amorphous In-Ga-Zn-O (In:Ga:Zn = 3:2:1), In atom (bonded to 5 O at 2.04 to 2.17 Å), defect-free, quenched sample 8 by r²SCAN with semicore states (remark: such values missed their lab check, which had only other elements; a learned potential made the glass) -> C_Q(¹¹⁵In) -235 MHz
non-crystalline In-Ga oxide of metal composition In:Ga = 1:1, In atom (with a share of the trapped electrons; neighbours O at 2.06, 2.15 and 2.15 Å; nearest metal Ga at 2.57 Å; 1.32 Å from the defect) at an O vacancy (charge 0; the missing O was bonded to 1 In and 2 Ga; nearest metals In at 1.3 Å, Ga at 1.6 Å, In at 3.5 Å, Ga at 3.5 Å and Ga at 3.5 Å) by LAK on r²SCAN geometries (remark: such values missed their lab check, which had only other elements; a learned potential made the glass; includes a lasting rearrangement of the glass) -> C_Q(¹¹⁵In) -323 MHz, EFG asymmetry parameter η 0.77
non-crystalline In-Zn oxide of metal composition In:Zn = 5:1, In atom (bonded to 5 O at 2.11 to 2.21 Å), defect-free, quenched sample 7 by r²SCAN with semicore states (remark: such values missed their lab check, which had only other elements; a learned potential made the glass) -> C_Q(¹¹⁵In) -135 MHz
amorphous In-Ga-Zn oxide (In:Ga:Zn = 2:3:1), In atom (neighbours O at 2.08, 2.08, 2.12, 2.16 and 2.23 Å; nearest metal Ga at 3.08 Å; 2.07 Å from the defect) at an O vacancy (charge +2; the missing O was bonded to 2 In and 1 Ga; nearest metals In at 2.1 Å, In at 2.4 Å, Ga at 2.8 Å, Ga at 3.1 Å and Zn at 3.3 Å) by r2SCAN meta-GGA (remark: such values missed their lab check, which had only other elements; a learned potential made the glass; includes a lasting rearrangement of the glass; the sign means little, as η is near 1) -> C_Q(¹¹⁵In) 201 MHz, EFG asymmetry parameter η 0.93
a-In2O3, In atom (with a share of the trapped electrons; neighbours O at 2.09, 2.09, 2.14 and 2.63 Å; nearest metal In at 2.88 Å; 2.19 Å from the defect) at an O vacancy (charge 0; the missing O was bonded to 4 In; nearest metals In at 1.7 Å, In at 2.2 Å, In at 2.3 Å, In at 2.6 Å and In at 3.8 Å) by HSE06 on r²SCAN geometries (remark: such values missed their lab check, which had only other elements; a learned potential made the glass; it may ionize in a larger cell; includes a lasting rearrangement of the glass) -> C_Q(¹¹⁵In) 236 MHz, EFG asymmetry parameter η 0.72
amorphous In-Ga-Zn-O (In:Ga:Zn = 1:3:2), In atom (bonded to 6 O; 3.93 Å from the defect) at interstitial H (charge -1; as H on metal; nearest metals Zn at 1.8 Å, In at 2.0 Å, Zn at 2.0 Å, Ga at 3.1 Å and Zn at 3.6 Å) by r2SCAN meta-GGA (remark: such values missed their lab check, which had only other elements; a learned potential made the glass; usually not the lowest form at this charge; includes a lasting rearrangement of the glass) -> C_Q(¹¹⁵In) 210 MHz, EFG asymmetry parameter η 0.76
non-crystalline In-Zn oxide of metal composition In:Zn = 1:3, In atom (bonded to 6 O; 2.74 Å from the defect) at interstitial H (charge +1; as a hydroxyl; nearest metals Zn at 2.3 Å, Zn at 2.4 Å, In at 2.7 Å, Zn at 2.9 Å and Zn at 3.2 Å) by LAK on r²SCAN geometries (remark: such values missed their lab check, which had only other elements; a learned potential made the glass; includes a lasting rearrangement of the glass) -> C_Q(¹¹⁵In) 253 MHz
amorphous In-Ga-Zn oxide (In:Ga:Zn = 2:1:1), In atom (bonded to 6 O at 2.08 to 2.33 Å), defect-free, quenched sample 8 by r²SCAN with semicore states (remark: such values missed their lab check, which had only other elements; a learned potential made the glass; the sign means little, as η is near 1) -> C_Q(¹¹⁵In) 188 MHz
amorphous In-Ga-Zn-O (In:Ga:Zn = 2:1:2), In atom (bonded to 6 O; 3.85 Å from the defect) at interstitial H (charge +1; as a hydroxyl; nearest metals Zn at 2.5 Å, In at 2.6 Å, In at 2.7 Å, Zn at 2.9 Å and In at 3.1 Å) by LAK on r²SCAN geometries (remark: such values missed their lab check, which had only other elements; a learned potential made the glass) -> C_Q(¹¹⁵In) -196 MHz
non-crystalline In-Zn oxide of metal composition In:Zn = 1:1, In atom (bonded to 6 O; 3.95 Å from the defect) at interstitial H (charge -1; as a hydroxyl; nearest metals In at 2.6 Å, Zn at 2.6 Å, In at 2.6 Å, In at 2.9 Å and Zn at 2.9 Å) by LAK on r²SCAN geometries (remark: such values missed their lab check, which had only other elements; a learned potential made the glass; metals trap two of the electrons, and in HSE06 such forms are almost never as stable as charge +1; includes a lasting rearrangement of the glass) -> C_Q(¹¹⁵In) 307 MHz
amorphous In-Ga-Zn-O (In:Ga:Zn = 3:1:1), In atom (bonded to 6 O at 2.09 to 2.37 Å) (the lower in coupling of 2 such), defect-free, quenched sample 6 by r²SCAN with semicore states (remark: such values missed their lab check, which had only other elements; a learned potential made the glass) -> C_Q(¹¹⁵In) 205 MHz
non-crystalline In-Ga oxide of metal composition In:Ga = 1:2, In atom (bonded to 6 O; 3.78 Å from the defect) at an O vacancy (charge 0; the missing O was bonded to 2 In and 2 Ga; nearest metals In at 1.8 Å, Ga at 2.1 Å, Ga at 2.1 Å, In at 2.6 Å and Ga at 3.3 Å) by HSE06 on r²SCAN geometries (remark: such values missed their lab check, which had only other elements; a learned potential made the glass) -> C_Q(¹¹⁵In) -272 MHz
amorphous In-Ga-Zn-O (In:Ga:Zn = 10:1:1), In atom (bonded to 5 O at 2.06 to 2.30 Å), defect-free, quenched sample 6 by r²SCAN with semicore states (remark: such values missed their lab check, which had only other elements; a learned potential made the glass) -> C_Q(¹¹⁵In) -203 MHz
amorphous In-Ga-Zn oxide (In:Ga:Zn = 3:1:2), In atom (bonded to 6 O; 3.76 Å from the defect) at interstitial H (charge -1; as H on metal; nearest metals Zn at 1.6 Å, Zn at 1.8 Å, Zn at 3.0 Å, Zn at 3.6 Å and Ga at 3.7 Å) by HSE06 on r²SCAN geometries (remark: such values missed their lab check, which had only other elements; a learned potential made the glass; usually not the lowest form at this charge; includes a lasting rearrangement of the glass) -> C_Q(¹¹⁵In) -143 MHz
non-crystalline In-Ga oxide of metal composition In:Ga = 1:5, In atom (bonded to 6 O; 2.77 Å from the defect) at an O vacancy holding two H (charge +2; as one H on metal and a hydroxyl; the missing O was bonded to 1 In and 2 Ga; nearest metals Ga at 1.8 Å, Ga at 1.9 Å, In at 2.3 Å, Ga at 3.1 Å and Ga at 3.3 Å) by LAK on r²SCAN geometries (remark: such values missed their lab check, which had only other elements; a learned potential made the glass) -> C_Q(¹¹⁵In) 219 MHz
amorphous In-Ga-Zn-O (In:Ga:Zn = 4:1:1), In atom (bonded to 5 O; 3.20 Å from the defect) at an O vacancy (charge +2; the missing O was bonded to 2 In and 1 Zn; nearest metals Zn at 1.9 Å, In at 1.9 Å, In at 2.3 Å, In at 3.1 Å and In at 3.2 Å) by r2SCAN meta-GGA (remark: such values missed their lab check, which had only other elements; a learned potential made the glass) -> C_Q(¹¹⁵In) -227 MHz, EFG asymmetry parameter η 0.68
non-crystalline In-Ga oxide of metal composition In:Ga = 2:1, In atom (with a share of the trapped electrons; neighbours O at 2.12, 2.19, 2.20 and 2.27 Å; nearest metal In at 2.77 Å; 3.79 Å from the defect) at interstitial H (charge -1; as a hydroxyl; nearest metals In at 2.4 Å, In at 2.5 Å, In at 2.5 Å, In at 2.6 Å and Ga at 3.0 Å) by LAK on r²SCAN geometries (remark: such values missed their lab check, which had only other elements; a learned potential made the glass; metals trap two of the electrons, and in HSE06 such forms are almost never as stable as charge +1; includes a lasting rearrangement of the glass) -> C_Q(¹¹⁵In) -215 MHz, EFG asymmetry parameter η 0.12
amorphous In-Ga-Zn-O (In:Ga:Zn = 5:1:3), In atom (with a share of the trapped electrons; neighbours O at 2.16, 2.18, 2.23 and 2.28 Å; nearest metal Ga at 2.86 Å; 2.08 Å from the defect) at an O vacancy holding one H (charge -1; as H on metal; the missing O was bonded to 2 In, 1 Ga and 1 Zn; nearest metals Ga at 1.8 Å, In at 2.1 Å, In at 2.2 Å, Zn at 2.2 Å and In at 3.5 Å) by LAK on r²SCAN geometries (remark: such values missed their lab check, which had only other elements; a learned potential made the glass; it may ionize in a larger cell; metals trap two of the electrons, and in HSE06 such forms are almost never as stable as charge +1; the sign means little, as η is near 1) -> C_Q(¹¹⁵In) -260 MHz, EFG asymmetry parameter η 0.93
non-crystalline In-Ga oxide of metal composition In:Ga = 3:1, In atom (bonded to 5 O; to 6 O without the defect; 2.72 Å from the defect) at interstitial H (charge -1; as a hydroxyl; nearest metals Ga at 2.3 Å, In at 2.7 Å, In at 2.8 Å, In at 2.9 Å and In at 3.1 Å) by r2SCAN meta-GGA (remark: such values missed their lab check, which had only other elements; a learned potential made the glass; metals trap two of the electrons, and in HSE06 such forms are almost never as stable as charge +1; includes a lasting rearrangement of the glass) -> C_Q(¹¹⁵In) 226 MHz, EFG asymmetry parameter η 0.66
amorphous In-Ga-Zn-O (In:Ga:Zn = 5:1:6), In atom (bonded to 5 O; to 6 O without the defect; 3.50 Å from the defect) at interstitial H (charge -1; as a hydroxyl; nearest metals In at 2.7 Å, Zn at 2.7 Å, Ga at 2.8 Å, Zn at 2.8 Å and Zn at 3.3 Å) by LAK on r²SCAN geometries (remark: such values missed their lab check, which had only other elements; a learned potential made the glass; it may ionize in a larger cell; metals trap two of the electrons, and in HSE06 such forms are almost never as stable as charge +1) -> C_Q(¹¹⁵In) -289 MHz
a-InGaZnO4 (cooling rate 3 K/ps), In atom (bonded to 6 O; to 7 O without the defect; 3.11 Å from the defect) at an O vacancy (charge 0; the missing O was bonded to 2 In and 1 Ga; nearest metals In at 1.4 Å, In at 2.3 Å, Ga at 2.4 Å, In at 3.1 Å and Zn at 3.2 Å) by r2SCAN meta-GGA (remark: such values missed their lab check, which had only other elements; a learned potential made the glass; the sign means little, as η is near 1) -> C_Q(¹¹⁵In) -164 MHz, EFG asymmetry parameter η 0.90
non-crystalline In-Zn oxide of metal composition In:Zn = 1:2, In atom (bonded to 5 O at 2.06 to 2.53 Å), defect-free, quenched sample 7 by LAK on r²SCAN geometries (remark: such values missed their lab check, which had only other elements; a learned potential made the glass; the sign means little, as η is near 1) -> C_Q(¹¹⁵In) -201 MHz
amorphous In-Ga-Zn oxide (In:Ga:Zn = 1:3:6), In atom (bonded to 5 O; 3.25 Å from the defect) at interstitial H (charge +1; as a hydroxyl; nearest metals Ga at 2.5 Å, Zn at 2.6 Å, In at 3.0 Å, Zn at 3.0 Å and Zn at 3.1 Å) by LAK on r²SCAN geometries (remark: such values missed their lab check, which had only other elements; a learned potential made the glass) -> C_Q(¹¹⁵In) 149 MHz
amorphous In-Ga-Zn-O (In:Ga:Zn = 1:1:2), In atom (bonded to 4 O; to 5 O without the defect; 2.14 Å from the defect) at an O vacancy holding one H (charge -1; as H on metal; the missing O was bonded to 2 In and 2 Zn; nearest metals Zn at 1.7 Å, Zn at 2.0 Å, In at 2.1 Å, In at 2.1 Å and In at 3.1 Å) by r2SCAN meta-GGA (remark: such values missed their lab check, which had only other elements; a learned potential made the glass; it may ionize in a larger cell; metals trap two of the electrons, and in HSE06 such forms are almost never as stable as charge +1) -> C_Q(¹¹⁵In) -185 MHz, EFG asymmetry parameter η 0.43